Simulation summary

crystal	symmetry	case	theory	CBM depth below vacuum [eV]
SnPbSTe	R3m, #160	(11-20)-oriented surface, thickness t = 8.8 Å	HSEsol	3.6